r2SCAN+rVV10 run on Sn2GeS5Se (P3m1), on the lattice of Sn2PtS5Se (remark: without LO-TO splitting) finished: highest zone-center phonon frequency = 363 cm⁻¹
r2SCAN+D3(BJ) run on Al4HgIn3Zn4 (I4mm) (remark: doubtful) finished: density of states within about 0.4 eV of the Fermi level = 0.293 states/eV per atom
OFR2 run on GaLaY2N (P4/mmm) finished: volume = 22.4 Å³ per atom
SevenNet-l3i5 (machine-learned potential) run on BiKF4 (I4_1/amd) (remark: without LO-TO splitting) finished: highest zone-center phonon frequency = 379 cm⁻¹
PBEsol run on Zr3CuZn2 (P4/mmm) finished: elastic constant C33 = 137.2 GPa, elastic constant C44 = 53.50 GPa, Drude plasma energy (mean over directions) = 3.389 eV, Drude plasma energy (in the basal plane) = 3.368 eV, Drude plasma energy (along c) = 3.431 eV, resistivity times mean free path, ρλ (mean over directions) = 14.65 10⁻¹⁶ Ω m²
PBEsol run on AlNb2Mo3 (Cmmm) (remark: without LO-TO splitting) finished: highest zone-center phonon frequency = 341 cm⁻¹
PET-OMAD-S (machine-learned potential) run on Ag3Pt4Zn (I4/mmm), on the lattice of Mg3Pt4Zn finished: lowest optical phonon at the zone centre (negative if imaginary) = 83.43 cm⁻¹
r2SCAN+D3(BJ) run on Al2Ga3N4P (R3m), -0.5% biaxial strain in the (10-10) plane finished: density of states within about 0.2 eV of the Fermi level = 0.064 states/eV per atom, energy relative to the unstrained cell = 0.635 meV/atom, mean in-plane stress, positive in tension = -1.679 GPa